Simulation summary

formula, space group, functional, volume [Å³ per atom]
K6CO, P-6m2, PBEsol, 29.5
Zr10CrSb5, I422, revPBE, 22.3